Calculations on a Zn(In) center in ordered In₀.₅Ga₀.₅N (space group P3m1) (1 out of 9) with LAK (remark: doubtful: it includes the strain energy of another functional's geometry) yield a substitution energy of 1.18 eV.
With DFT (LDA), we obtain for Co₃Al (space group Pm-3m) (remark: doubtful: it includes the strain energy of another functional's geometry) an energy of mixing from Al and Co in the Fm-3m structure of -219.0 meV/atom.
Calculations on a TaSiAs(100) slab (space group P4/nmm) (8.7 Å slab) with DFT-PBE yield a density of states within about 0.2 eV of the Fermi level of 0.462 states/eV per atom.
With PBE+D3(BJ), we obtain for Ga2AlInAs2BiSb (space group Pm) (remark: doubtful: it includes the strain energy of another functional's geometry) an energy of mixing from Ga2AlInAs2Sb2 and Ga2AlInAs2Bi2 in the Pm structure of 4.700 meV/atom.
With DFT-PBEsol, we obtain for TiGe₂O₆ (space group C2) a lattice constant a of 9.522 Å, a lattice constant b of 4.969 Å, a lattice constant c of 5.781 Å, a density of 3.511 g/cm³, a mean distance to the nearest neighbour of 1.769 Å and a β of the conventional cell of 91.34 °.
Calculations on a neutral Sc vacancy (site 1 of 2) in Sc2GaAlO6 (space group R3) (40-atom cell) with r2SCAN+D3(BJ) yield a net spin moment of the cell of 3 μB and a largest spin moment on one atom of 0.602 μB.
Calculations on a CrTiN₂(110) slab (space group P4/mmm) (8.4 Å slab) with PET-OMat-S (machine-learned potential) yield a surface energy of 0.88 J/m².
With DFT (LDA), we obtain for TaGaTe₄ (space group P2/m) (remark: doubtful: it includes the strain energy of another functional's geometry) an energy of formation of -0.16 eV per atom.
Calculations on AlNi (space group R-3m) with PW91 yield a calculated band gap of 0.00 eV. As measured, AlNi (CsCl structure, Pm-3m) has a band gap of 0 eV (metallic, no gap).
With DFT-PBE, we obtain for chalcopyrite ZnGeAs₂ a lattice constant a of 5.751 Å, a lattice constant c of 11.36 Å, a density of 5.087 g/cm³, a mean distance to the nearest neighbour of 2.480 Å and a mean distance from Ge to its 4 nearest neighbours of 2.481 Å. When it is measured, a = 5.67, c = 11.14 Å (chalcopyrite) and the density is 5.327 g/cm³ (chalcopyrite, X-ray).
Calculations on Hg₃S₂Te (space group P3m1) with hybrid DFT (HSE06) yield a calculated band gap of 0.00 eV.
Calculations on a rocksalt HfN(001) slab (space group Fm-3m) (6.8 Å slab) with LDA (VWN) yield a density of states within about 0.2 eV of the Fermi level of 0.321 states/eV per atom.
With DFT-PBEsol, we obtain for Au substituting for Pd in PtPdSi (space group C2/m) (1 in 8) a substitution energy of 1.21 eV.
Calculations on a V(P)⁰ center (next to 2 Al and 2 In) in AlIn₂P₂Sb (space group Imm2) (30-atom supercell) with AM05 yield a calculated gap between filled and empty levels of 0.000 eV.
Calculations on a sheet of Ge4Te3Se with PET-MAD-S 1.6 (machine-learned potential) (remark: doubtful: it relaxed to a cell whose proportions differ from the given one's by over 8%) yield an energy of formation of -0.01 eV per atom.
With SevenNet-l3i5 (machine-learned potential), we obtain for LaLuAl2O6 (space group I-42m) an energy of formation of -3.28 eV per atom.
With PET-OMAD-S+D3(BJ) (machine-learned potential), we obtain for a 2D slab of In₂Bi₂As₃Br₃ (space group Cm) (2-layer) a cleavage energy of 0.59 J/m².
With PBEsol+D3, we obtain for a Zn₆K₂O₇(100) slab (space group P4₂/mnm) (10.8 Å slab) an ionization potential of 5.16 eV.
With DFT-PBEsol, we obtain for ordered Ta₀.₅Nb₀.₅Ru (space group P4/mmm) (remark: doubtful: it includes the strain energy of another functional's geometry) an energy of formation of -0.26 eV per atom.
With DFT (r2SCAN), we obtain for a N(O) center (next to 2 Nb and 1 Ti) in NbTiO₄ (space group Imm2) (N doping level: 6.25%) a lattice constant a of 3.913 Å, a lattice constant b of 6.146 Å, a lattice constant c of 9.015 Å, a mean distance from the doped site to its 3 nearest neighbours of 1.957 Å and a change in volume per atom of -0.476 %.
With HSE03, we obtain for a 2D slab of CrPS₄ (space group C2/m) (layer number N = 1) (remark: doubtful: the run may have ended in a false, metastable or unconverged electronic or spin state) an ionization potential of 6.48 eV.
Calculations on the (010) surface of MgCd2Te3 (space group Imm2) (6.9 Å film) with HSE06@PBE yield an ionization potential of 5.98 eV.
Calculations on D019 SnNi₃ with DFT-PBEsol (remark: doubtful) yield a density of states within about 0.2 eV of the Fermi level of 0.645 states/eV per atom.
Calculations on a Rh(Pt) center in PtSeTe (space group P3m1) (1 out of 9) with r2SCAN+D3(BJ) yield a substitution energy of -0.34 eV.
Calculations on ordered HgSe₀.₅S₀.₅ (space group P-4m2) with DFT-PBE yield a volume of 28.9 Å³ per atom.
With r2SCAN+SOC, we obtain for a CuPt-ordered In₀.₅Al₀.₅P(11-20) slab (8.1 Å slab) an ionization potential of 5.79 eV.
With DFT (r2SCAN), we obtain for ordered InSb₀.₇₅As₀.₂₅ (space group P-43m) a lattice constant a of 6.450 Å.
With DFT-PBEsol, we obtain for a CrMoC₂(10-10) slab (space group P-3m1) (4.9 Å slab) (remark: doubtful) a mean distance to the nearest neighbour of 1.991 Å, a distance between the film's outermost nuclei of 3.539 Å and a shortest distance between two atoms of 1.945 Å.
Calculations on Tl2Ti2AsPSe10 (space group Cm) with PBE0 (remark: doubtful: it includes the strain energy of another functional's geometry) yield an energy of mixing from TlTiPSe5 and TlTiAsSe5 in the P-1 structure of 0.274 meV/atom.
Calculations on a V(Nb)⁰ center in anti-NiAs-type NbN (36-atom supercell) with DFT (r2SCAN) yield a mean outward shift of the defect site's first shell of neighbours of 0.095 Å and a largest shift of a host atom of 0.114 Å.
With DFT-PBE, we obtain for a N(O) center in Ga₂ZnO₄ (space group I4₁/amd) (1 out of 16) a net spin moment of the cell of 1 μB and a largest spin moment on one atom of 0.394 μB.
Calculations on a 2D slab of Zr₂HfSe₆ (space group C2/m) (2-layer) with DFT (LDA) yield an electron affinity of 5.52 eV.